We ran r2SCAN+rVV10 on amorphous P10Te90 (remark: a learned potential made the glass) and found that its harmonic heat capacity (100 K) is 0.173 J/(g K), its harmonic heat capacity (150 K) is 0.190 J/(g K), its harmonic heat capacity (200 K) is 0.198 J/(g K), its harmonic heat capacity (250 K) is 0.202 J/(g K), its harmonic heat capacity (300 K) is 0.205 J/(g K) and its harmonic heat capacity (400 K) is 0.208 J/(g K). When amorphous Si81Ca19 oxide is calculated with r2SCAN+rVV10 (remark: a learned potential made the glass; the cells have voids), the harmonic heat capacity (500 K) is 0.944 J/(g K) and the harmonic heat capacity (600 K) is 1.00 J/(g K). When Ti0.5Hf0.33Al0.17O1.92 glass is calculated with r2SCAN+rVV10 (remark: a learned potential made the glass), the harmonic heat capacity (500 K) is 0.541 J/(g K) and the harmonic heat capacity (600 K) is 0.562 J/(g K). We ran r2SCAN+rVV10 on amorphous Hf92Al8 oxide (remark: a learned potential made the glass) and found that its harmonic heat capacity (500 K) is 0.332 J/(g K) and its harmonic heat capacity (600 K) is 0.343 J/(g K).